{"formula": "elementary step CH2CCHCCH2* + * → CH2CCHCCH* + H* on RuAl(100) with Al termination", "xc": "harmonic transition-state theory on r2SCAN+rVV10//rev-vdW-DF2", "remark": "the same calculation in rev-vdW-DF2 missed its lab check on barriers", "log10(kf/s⁻¹) at 200 °C": 5.0, "log10(kf/s⁻¹) at 300 °C": 6.2, "log10(kf/s⁻¹) at 400 °C": 7.1, "log10 of the backward rate constant in site⁻¹ s⁻¹ at 300 °C and unit coverages": 6.6}
{"formula": "the reaction Ru(dmpd)* + H* → Ru* + Hdmpd* on Ru(0001)", "case": "Hdmpd: 2,4-dimethyl-1,3-pentadiene, dmpd: 2,4-dimethylpentadienyl", "xc": "r2SCAN+rVV10//rev-vdW-DF2", "remark": "this method puts whole depositions too far uphill", "surface reaction energy ΔE, each adsorbate in its own cell [eV]": 0.27}
{"formula": "perovskite LaScO3", "case": "(001) film at -3% biaxial strain, space group P21/m, pseudocubic axes a ≤ b", "xc": "DFT-LDA", "remark": "not checked against measurements", "unit-cell dimension a [angstrom]": 3.873, "cell length b [angstrom]": 3.873, "lattice constant c [angstrom]": 4.104, "formula-unit volume [Å^3]": 61.56, "average inter-octahedral bond angle at the shared anions [degrees]": 148.5, "largest deviation of α, β or γ from 90° [degrees]": 0.9}
{"formula": "polar orthorhombic (Pca21) ZrO2 with La on 12.5% of the cation sites and Ta on 12.5% of the cation sites", "case": "stress-free, one quasi-random Zr24La4Ta4O64 cell, single domain, axis 1 the long one and 3 along the polarization as counted from fluorite", "xc": "r2SCAN+rVV10", "remark": "the polar phase is strongly distorted; functionals disagree widely", "clamped-ion e33 [C m⁻²]": 0.45, "internal-strain term of e33 [C m⁻²]": -2.87}
{"formula": "F/Ge(100)-(2×1) with F-Ge-Ge-F dimers", "case": "etch step (*Ge)2GeF2 + HF(g) → (*Ge)GeF3 + *GeH (HF breaking the Ge-Ge back bond; once the site has reacted with 1 F2), cell area 1.28 nm²", "xc": "RPBE//r2SCAN+rVV10", "remark": "r2SCAN+rVV10 missed its lab check on barriers", "energy barrier from the adsorbed reactants to the transition state [eV]": 1.33, "ETS (relative to separated reactants) [eV]": 1.25, "reverse activation energy [eV]": 0.83}
{"formula": "the (212) twin boundary in rutile SnO2", "xc": "r2SCAN meta-GGA", "remark": "not checked against measurements", "work of separation, W_sep [J/m²]": 2.58}
{"formula": "gaseous PtO2", "case": "name: platinum dioxide", "xc": "ωB97M-V without VV10//ωB97X-D3(BJ)", "remark": "not checked against measurements", "mean static electronic polarizability volume α′ [Å^3]": 6.04}
{"formula": "H⁻ formation from gaseous AlH2(NiPr2) by electron-induced ion-pair dissociation, leaving AlH(NiPr2)⁺", "xc": "PBE0-D3(BJ)//ωB97X-D3(BJ)", "remark": "not checked against measurements", "thermodynamic threshold (T = 0 K) [eV]": 8.70}
{"formula": "the reaction CH3NHCH2* → CH3NHCH* + H* on Rh(111)", "xc": "rev-vdW-DF2", "stretched C-H bond length in the TS geometry (bond breaking) [angstrom]": 1.55, "imaginary frequency of the transition state (magnitude, rigid slab) [cm-1]": 790, "net Bader charge on the adsorbate in the activated complex [e]": -0.03, "ΔE_ZPE‡ for the forward reaction [eV]": -0.16}
{"formula": "bare (001) face of TiSi2 in the C54 structure (Strukturbericht notation)", "case": "reaction RuCp2 → C10H9Ru* + H* (by C-H scission, with further changes of bonds; RuCp2 = bis(cyclopentadienyl)ruthenium), surface cell area 1.57 nm²", "xc": "r2SCAN+rVV10", "remark": "not checked against measurements; other bonds change too; the slab has a lower form", "reaction energy from the separated reactants to the adsorbed products, with the surface annealed [eV]": -3.12}
{"formula": "amorphous MoO3 with an OH density of 4.1 nm⁻², as a model of native Mo oxide", "case": "reaction O-H* + MoCl5 → O-MoCl4* + HCl at a full inhibitor layer of 3-hexyne (bound by hexyne + H* → C6H11*; 2.7 per nm²), A = 1.46 nm², P = 10 Pa", "xc": "transition-state theory on HSE06-D3(BJ)//r2SCAN+rVV10", "remark": "not checked against measurements; a higher saddle may lie on the way; from a constrained structure, not a true saddle; one patch of a glass that a learned potential made; the products lie above the transition state; the separated products may be too high; with estimated vibrations", "log10 of the net turnover frequency in s⁻¹ at 250 °C, neglecting competing reactions": -2.0, "log10 of the net turnover frequency in s⁻¹ at 400 °C, neglecting competing reactions": -1.7, "log10 of the net turnover frequency in s⁻¹ at 550 °C, neglecting competing reactions": -1.4}
{"formula": "CH3O on CH2CHCH2-precovered Mo(110) (2.7 CH2CHCH2/nm²)", "case": "supercell area of 1.12 nm²", "xc": "rev-vdW-DF2", "shortest O-Mo distance (adsorbate O, surface Mo) [angstrom]": 2.13, "r(C–H) within the adsorbate [angstrom]": 1.10, "r(C–O) within the adsorbate [angstrom]": 1.43}
{"formula": "gaseous NiF(acac)⁺", "case": "doublet, cation of: (acetylacetonato)fluoronickel", "xc": "r2SCAN-D4//ωB97X-D3(BJ)", "remark": "a ground state's spin is unsure", "ΔEel(doublet → quartet) [eV]": 0.04}
{"formula": "dissociation of BiF⁺ in vacuum into a neutral bismuth atom and a singly charged fluorine cation", "xc": "ωB97M-V//ωB97X-D3(BJ)", "remark": "not checked against measurements", "ΔE_diss(0 K) [eV]": 13.04}
{"formula": "gaseous CuClBr", "case": "name: bromochlorocopper", "xc": "binary-encounter-Bethe (BEB) theory on Hartree-Fock orbitals with an ωB97M-V threshold", "remark": "not checked against measurements; Hartree-Fock's electronic state may differ from DFT's", "peak electron-impact total ionization cross section (TICS) [Å²]": 9.88, "electron energy at the peak of the ionisation cross section [eV]": 68}
{"formula": "Nb–Xe pair (neutral atoms, isolated)", "case": "for the lowest-energy unrestricted determinant found", "xc": "scalar-relativistic r2SCAN", "number of unpaired electrons (nα − nβ) at r = 2.4 Å": 5, "number of unpaired electrons (nα − nβ) at r = 2.6 Å": 5, "number of unpaired electrons (nα − nβ) at r = 2.8 Å": 5, "number of unpaired electrons (nα − nβ) at r = 3 Å": 5}